First-principles data

Crystal & Case & Functional & Remark & Result \\
\hline
SiH3SiH2SiH2* on Ni–Si-terminated NiSi(111) with 1.9 preadsorbed Cp groups per nm² & cell cross-section 1.54 nm^2 & RPBE//rev-vdW-DF2 & the same calculation in rev-vdW-DF2 missed its lab check on clean surfaces & formation energy relative to SiH4(g) and H2(g) -0.11 eV \\
reaction H2O2 + Sn(OH)3(OIn(OH)2(H2O)) → In(OH)2(OOH)(H2O) + Sn(OH)4 in aqueous solution & un-ionized molecules at 1 M in pure water, without explicit solvation & ωB97M-V/SMD//B3LYP-D4 & checked against only a few measurements & ΔG_rxn at 25 °C 11.8 kJ mol⁻¹; electronic reaction energy 28.5 kJ mol⁻¹ \\